Computed values

r2SCAN+rVV10 run on H/Si(100)-(2×1) with H-Si-Si-H dimers, etch step (*Si)2(*SiH)SiH + H(g) → (*Si)(*SiH)SiH2 + *Si (H• breaking the Si-Si back bond; doped with P; P in place of a subsurface Si, two bonds from the site), 1.18 nm² slab model (remark: not checked against measurements; a state is metallic, and so sensitive to the k-mesh; for very heavy doping, and the dopant's effect is uncertain by about 0.1 eV) finished: energy of reaction (infinitely separated reactants to product) = -1.77 eV